Calculated properties

crystal  symmetry  case  functional  remark  result
gas-phase ligand exchange between SiH(CH3)3 and SiCl(CH3)3 to form SiHCl(CH3)2 and Si(CH3)4  -  -  ωB97X-D3(BJ)  -  new Si–Cl bond length in the first product 2.07 Å; Mayer's bond order for the new silicon-chlorine bond in the first-listed product 1.10; Hirshfeld partial charge on the Si atom of the first product 0.37 e; distance between the newly bonded Si and C atoms in the second product 1.88 Å; Mayer bond order of the new Si-C bond in the second product 1.12; Si Hirshfeld charge (product 2) 0.39 e
single W adatom on the Al(111) surface alloy with 25 at.% Ti in the outermost layer  -  -  r²SCAN+rVV10  this method missed its lab check on metal adatoms; the added element's arrangement is assumed  E_ads (vs. isolated atom, negative = bound) -3.811 eV
a-La2O3/a-HfO2 interface with a nearby oxygen vacancy  -  at a depth of 5.2 Å in amorphous HfO2 from interface 2, 3-fold coordinated by Hf  DFT-HSE06  one site in one model; shallow levels aren't counted; includes a wider rearrangement of the stack; a lower structure may be missing  energetically favored charge state with the Fermi level at the top of the valence band of amorphous La2O3 2 e; stable charge state at the CBM of amorphous La2O3 -2 e
bare AlN(10-10)  -  C atom (bonded to H and 2 C; one of 3 alike) of adsorbed RuCp2 (with a ligand detached from its metal), coverage 1.08 per nm²  r²SCAN ΔSCF on r²SCAN+rVV10 geometries  not checked against measurements; partly dissociated, with a bond stretched by over 18%  core-level C 1s binding-energy shift (relative to C bonded to H, 2 C and Ru in gaseous RuCp2) -0.45 eV; initial-state part of the C 1s shift (relative to C bonded to H, 2 C and Ru in gaseous RuCp2) 0.92 eV; final-state (screening) part of the C 1s shift (relative to C bonded to H, 2 C and Ru in gaseous RuCp2) -1.37 eV
N on Si's site near the interface of pseudomorphic Si0.75Ge0.25 on Si(001)  -  in the silicon, 0.3 Å away from interface 1  DFT-r2SCAN  one site in one model; one charge is only metastable; the same calculation in HSE06 missed its lab check  +1/0 CTL relative to the Si0.75Ge0.25 VBM -0.14 eV
OH⁻ attack on a Ge(OH)3-OGe(OH)3 cluster representing GeO2 with Ge–O bond rupture in aqueous medium  -  1 explicit waters beyond the reactants, c(etchant) = 1 mol/L, associative  r²SCAN-D4/SMD//B3LYP-D4  this method missed its lab check; the change with temperature is unreliable; with so few waters the barrier may be far off  log10 of the Eyring rate constant per bond (s⁻¹) at 80 °C and 1 M etchant 7.8
amorphous mixed oxide of indium, gallium and zinc in the atomic proportions 1:3:6  -  O atom (bonded to 2 Ga and 1 Zn; 2.91 Å from the defect) at interstitial H (charge +1; as a hydroxyl; nearest metals Zn at 2.3 Å, Zn at 2.4 Å, Ga at 2.5 Å, Zn at 2.6 Å and Ga at 2.7 Å)  HSE06 on r²SCAN geometries  such values missed their lab check; a learned potential made the glass  oxygen-17 quadrupolar coupling C_Q 5.04 MHz
the gas-phase abstraction Cu(Me-amd) + CH3 → Cu(CH3NC(CH3)NCH2) + CH4  -  Me-amd: N,N'-dimethylacetamidinate  ωB97X-D3(BJ)  -  activation entropy at 298 K and 1 bar relative to the separated reactants on the doublet surface -156.3 J/(mol K); zero-point energy of the doublet transition state relative to the separated reactants 0.9 kJ/mol
platinum dialuminide  Fm-3m  CaF2-type, uniaxial tensile stress along [111] superimposed on a fixed hydrostatic pressure of 8 GPa, other stresses relaxed, stress and strain measured from the pressurized state  DFT-r2SCAN  past the first instability in r2SCAN  transverse strain along [1-10] at 37.5% tensile strain -11.2 %
amorphous Ga-Zn oxide (Ga:Zn = 1:2)  -  O atom (bonded to 1 Ga and 2 Zn; 3.24 Å from the defect) at an O vacancy holding one H (charge -1; as H on metal; the missing O was bonded to 1 Ga and 2 Zn; nearest metals Zn at 1.3 Å, Zn at 2.0 Å, Ga at 2.7 Å, Ga at 3.2 Å and Ga at 3.4 Å)  DFT-r2SCAN  such values missed their lab check; a learned potential made the glass; metals trap two of the electrons, and in HSE06 such forms are almost never as stable as charge +1; the sign means little, as η is near 1  oxygen-17 quadrupolar coupling C_Q 4.77 MHz; EFG asymmetry parameter η 0.95
decomposition of chemisorbed or physisorbed HfHF to surface-bound HfF and H on Hf/N-terminated HfN(100)  -  -  harmonic transition-state theory on optB88-vdW//rev-vdW-DF2  the same calculation in rev-vdW-DF2 missed its lab check on barriers  log10 of the forward rate constant in s⁻¹ at 200 °C -0.6; log10 of the forward rate constant in s⁻¹ at 300 °C 1.9; log10 of the forward rate constant in s⁻¹ at 400 °C 3.6; log10 of the site-normalized backward rate constant in s⁻¹ at unit coverages, 300 °C 8.6
cubic diamond (carbon)  -  arsenic–vacancy pair (V_C–As_C), spin magnetic moments of 1 and 0 μB in charge states 0 and -1, respectively  DFT-r2SCAN  such values missed their lab check  spectral width of the emission at T = 0 K (e⁻ capture, initial q = 0) 0.19 eV; free-to-bound emission linewidth at 0 K (hole capture in charge state -1) 0.13 eV
the reaction H2* → 2 H* on Ru(0001) precovered with 2.5 (MeCp) per nm²  -  1.59 nm² cell  RPBE//rev-vdW-DF2  an adsorbed state may be short-lived  E_a from the adsorbed reactant 0.00 eV
rutile SnO2  P42/mnm  In on Sn's site next to In on Sn's site, charge +1, spin 3/2, about C1 symmetry, nucleus: Sn with 6 O at 2.01 to 2.16 Å, 5.17 Å from the atom with the most spin  DFT-HSE06  a lower, rearranged state exists; a state with opposed spins is lower; the ground state is unsure; the isotropic part lacks core polarization  ¹¹⁹Sn isotropic hyperfine parameter 39.8 MHz; anisotropic ¹¹⁹Sn hyperfine coupling constant b (A∥ = a + 2b) 1.93 MHz
C2H4 on θ-TaN(0001), clean Ta-terminated slab  -  molecular adsorbate, areal density 1.12 nm⁻²  vdW-DF2  the surface is metastable, as it has a lower form  shortest adsorbate–surface C–Ta distance 2.34 Å
α-cristobalite SiO2(101) with 4.9 single silanols per nm²  -  V atom (in ClOV; bonded to O and Cl, and to 2 O of the surface) of the adsorbed product of the step O-VOCl2* + H → O-VOCl* + HCl (earlier: VOCl3 binds at O-H and loses Cl as HCl), coverage 0.61 per nm²  r²SCAN+rVV10  the product may have lower forms  r(V-O) 1.59 Å; r(V-Cl) 2.22 Å; min. V-O bond length (to surface) 1.81 Å; max. V-O bond length (adsorbate-substrate) 2.06 Å; height h above the top non-H atom of the adsorbate-free slab 0.9 Å